Calculated properties

Cu2MgSiSe4 (space group Pmn21), Cr on Mg's site | DD-RSH-CAM | mean phonon energy Eph for capture of a hole by the -1 charge state 36 meV